{"compound": "monoclinic Sn2PtSe2S4", "space_group": "No. 8", "method": "LAK", "remark": "doubtful: it includes the strain energy of another functional's geometry", "mixing enthalpy with respect to C2/m Sn2PtS6 and C2/m Sn2PtSe6 [meV per atom]": 18.83}
{"compound": "monoclinic Sn2PtSe5S", "space_group": "No. 8", "method": "LAK", "remark": "doubtful: it includes the strain energy of another functional's geometry", "mixing enthalpy with respect to C2/m Sn2PtS6 and C2/m Sn2PtSe6 [meV per atom]": 16.94}